Computed values

formula & space group & functional & 4d orbital population per Rh atom (occupied states) & occupied Rh 4d band center relative to the Fermi level [eV] & 4d orbital population per Pd atom (occupied states) & occupied Pd 4d band center relative to the Fermi level [eV] & 4s orbital population per Ga atom (occupied states) & occupied Ga 4s band center relative to the Fermi level [eV] \\
\hline
rhombohedral CaRhPd$_{2}$Ga$_{4}$ & R$\bar{3}$m & r2SCAN & 8.4 & -2.86 & 9.3 & -3.70 & 1.2 & -6.70 \\